Computed values

| Compound | Symmetry | System | Method | Remark | Result | expt. |
|---|---|---|---|---|---|---|
| MgCuSb | P63/mmc | - | r2SCAN+rVV10 | - | density of states within about 0.2 eV of the Fermi level 0.114 states/eV per atom | - |
| Na2ScCrO4 | P2/m | - | optB88-vdW | - | largest spin moment on one atom 2.709 μB | - |
| Ga4AlAs2Sb3 | Imm2 | -2% biaxial strain in the (100) plane | DFT-HSE06 | - | longest distance from As to its first shell of neighbours 2.504 Å; strain normal to the (100) plane 1.169 % | - |
| TiSnS4 | P2/m | - | r2SCAN+rVV10 | - | volume 21.4 Å³/atom | - |
| CaLaZn | I4mm | -0.8% uniaxial strain along [100] | DFT-r2SCAN | - | density of states within about 0.2 eV of the Fermi level 0.842 states/eV per atom; mean Fermi velocity 2.885 10⁵ m/s; energy relative to the unstrained cell 0.363 meV/atom; uniaxial stress, positive in tension -0.350 GPa | - |
| Ti2ZrRuN4 | P-6m2 | at 3 GPa | optB88-vdW | - | computed band gap 0.00 eV | - |
| Be4FeGe | F-43m | - | BEEF-vdW | - | longitudinal speed of sound in a polycrystal 6.941 km/s; transverse speed of sound in a polycrystal 3.864 km/s; elastic Debye temperature 616.7 K | - |
| Ni3Sn-type Ti3In | - | - | MACE-MPA-0 (machine-learned potential) | - | volume 18.1 Å³/atom | - |
| Sc2TaMn | Imm2 | - | r2SCAN+rVV10 | - | density of states within about 0.2 eV of the Fermi level 0.777 states/eV per atom; mean Fermi velocity 2.983 10⁵ m/s | - |
| W2VTaS8 | Imm2 | - | rev-vdW-DF2 | - | density of states within about 0.4 eV of the Fermi level 0.330 states/eV per atom; spin polarisation near the Fermi level -8.54 %; largest spin moment on one atom 0.727 μB | - |
| CoMo2Ni3GeSi5 | P4mm | - | DFT-PBEsol | - | formation energy -0.36 eV/atom | - |
| MgHg3Te4 | P-43m | - | MACE-MPA-0 (machine-learned potential) | - | formation energy -0.36 eV/atom | - |
| LaCoO3 | Imma | - | DFT-HSE06 | doubtful | computed band gap 2.61 eV | LaCoO3 (R-3c): band gap 0.3 eV |
| Sc4RuCo | I422 | at 4 GPa | DFT (LDA) | - | volume 17.2 Å³/atom | - |
| Sr2Ag2MgO2Se2 | I4/mmm | - | SOGGA11 | - | computed band gap 1.07 eV | - |
| SrZrTeO6 | P312 | - | DFT-HSE06 | - | lattice constant a 5.399 Å; lattice constant c 5.302 Å; density 4.993 g/cm³; mean distance to the nearest neighbour 2.013 Å | - |